Simulation summary

We ran DFT (r2SCAN) on the (103) surface of YCu2Ge2 (I4/mmm) (ending in Cu over Ge) and found that its change in distance of the outermost Cu atoms from the slab midplane on relaxation is -0.39 Å.

We ran DFT (r2SCAN) on the (100) surface of K₃Zn₂F₇ (I4/mmm) (top layer K₃Zn₂F₇, then K₃Zn₂F₇) and found that its change in distance of the outermost Zn atoms from the slab midplane on relaxation is -0.04 Å and its change in distance of the outermost K atoms from the slab midplane on relaxation is -0.17 Å.